Computed values

Q: What does r2SCAN meta-GGA give for ZnMgCu4Au2 in C222, No. 21?
A: The bulk modulus is 133 GPa.

Q: What does DFT (PBEsol) give for LaCoPdSb2 in Cmme?
A: The density of states within about 0.4 eV of the Fermi level is 0.510 states/eV per atom.

Task: estimate the DFT (PBEsol) result for Mo3Ta in P-1, No. 2.
Answer: density of states within about 0.4 eV of the Fermi level 0.496 states/eV per atom

Q: What does DFT (PBEsol) give for B substituting for Sn in α-PbO2-type SnO2 in Pbcn (1 in 8)?
A: The substitution energy is 2.53 eV.

Task: estimate the HSE06 hybrid DFT result for neutral antisite cobalt on the silicon sublattice in Co2YSi2 in I4/mmm, No. 139 (25-atom supercell).
Answer: density of states within about 0.4 eV of the Fermi level 0.302 states/eV per atom

Q: What does HSE06 hybrid DFT give for oxygen-site nitrogen (2-fold site) in VBaO3Cl in Pnma, No. 62 (1/24 substitution)?
A: The calculated widest gap near the Fermi level is 1.974 eV, the calculated gap between filled and empty levels is 1.974 eV, the net spin moment of the cell is 1 μB and the largest spin moment on one atom is 0.568 μB.

Task: estimate the DFT (PBEsol) result for the neutral lutetium self-interstitial in SnPdLu in P31m, No. 157 (27-atom supercell).
Answer: density of states within about 0.4 eV of the Fermi level 0.399 states/eV per atom

Task: estimate the DFT (PBEsol) result for a neutral lanthanum vacancy (13-fold site) in ZnLa2Ca in P4mm, No. 99 (relative to the pure elements, supercell of 32 atoms) (remark: doubtful).
Answer: defect formation energy 1.55 eV